Calculated properties

Formula & System & Functional & Remark & Initial-state In 1s binding-energy shift (relative to its element's mean in the defect-free film) [eV] & Initial-state In 1s binding-energy shift (relative to the same atom without the defect) [eV] \\
\hline
glassy In$_{2}$O$_{3}$ & In atom (neighbours O at 2.08, 2.11, 2.11, 2.15 and 2.21 Å; nearest metal In at 3.12 Å; 2.4 Å from the defect) at interstitial H (charge +1; as a hydroxyl; nearest metals In at 2.4 Å, In at 2.4 Å, In at 2.8 Å, In at 2.9 Å and In at 3.3 Å) & r²SCAN & not checked against measurements; a learned potential made the glass; without the cell's charged background, about 0.2 eV higher per unit of positive charge; with the core hole its sign may differ & 0.12 & 0.37 \\
amorphous InGaO_x (In/Ga = 3/1) & In atom (bonded to 6 O; 3.89 Å from the defect) at an O vacancy holding one H (charge -1; as H on metal; the missing O was bonded to 2 In and 2 Ga; nearest metals Ga at 2.0 Å, In at 2.2 Å, In at 2.4 Å, Ga at 2.5 Å and Ga at 3.3 Å) & r²SCAN & not checked against measurements; a learned potential made the glass; it may ionize in a larger cell; metals trap two of the electrons, and in HSE06 such forms are almost never as stable as charge +1; includes a lasting rearrangement of the glass; without the cell's charged background, about 0.2 eV higher per unit of positive charge; with the core hole its sign may differ & -0.10 & 0.20 \\